monoclinic Ga3ZnTi2 in P2/m, #10 / r2SCAN / density of states within about 0.4 eV of the Fermi level: 0.404 states/eV per atom
hexagonal GaTe in P63/mmc, Pt substituting for Te, 1 in 16 / rVV10 / density of states within about 0.4 eV of the Fermi level: 0.083 states/eV per atom
Zr4C2NO in R-3m, neutral O vacancy, 32-atom cell / OFR2 / density of states within about 0.4 eV of the Fermi level: 0.311 states/eV per atom
monoclinic Zr7HfN8 in C2/m, #12 / MGGAC / density of states within about 0.4 eV of the Fermi level: 0.326 states/eV per atom
tetragonal Al2Rh2Ca in P4/nmm, #129 / vdW-DF2 / density of states within about 0.4 eV of the Fermi level: 0.382 states/eV per atom
Sr2CaPt7Al2 in C2/m / r2SCAN / density of states within about 0.4 eV of the Fermi level: 0.379 states/eV per atom
trigonal Pd2LaBaAs2 in P-3m1, #164, Pd_As^{0}, 24 atoms per supercell / r2SCAN+SOC / density of states within about 0.4 eV of the Fermi level: 0.386 states/eV per atom
orthorhombic TiZrAs2Te2 in Imm2, #44, Zr_Ti^{0}, 30 atoms per supercell / HSE06 / density of states within about 0.4 eV of the Fermi level: 0.143 states/eV per atom